DFT results

ordered Zn₀.₅Hg₀.₅As₂ [F222, #22] was studied in DFT (r2SCAN) (remark: doubtful), where its unit-cell parameter c equals 11.46 Å.
Within BLYP+D3(BJ), the ordered Mg₀.₆Hg₀.₄Se(100) surface [I-4m2, #119] (4.3 Å film) is found to have an ionization energy of 5.4 eV.